Simulation summary

Crystal	Space group	Case	Theory	Cell volume per atom [Å³/atom]
ordered Mg0.5Zn0.5S0.5Se0.5	P3m1	+1.6% [0001] uniaxial strain	vdW-DF-C09	22.7